[rVV10] Mn2FeGe in Ama2: density of states within about 0.2 eV of the Fermi energy = 0.756 states/eV per atom, spin polarization near the Fermi level = 10.43 %, maximum spin magnetic moment on a single atom = 1.647 μ_B